Calculated properties

| formula | symmetry | theory | largest spin moment on one atom [μB] |
|---|---|---|---|
| Bi2V4O9 | Pbam | PBE+U | 1.920 |
| Nb2MnCdO7 | Ima2 | PBE+U | 4.650 |
| AgCrTaO5 | C2/c | PBE+U | 1.970 |
| FeMnZn2F10 | P21/c | DFT-r2SCAN | 4.280 |